DFT-r2SCAN predicts that GaZr2Sb3 (111) (P-4m2, no. 115) has an electron work function of 4.40 eV.
r²SCAN+rVV10 gives Sn3Li2O7 (C2, no. 5) an E_form of -2.00 eV per atom.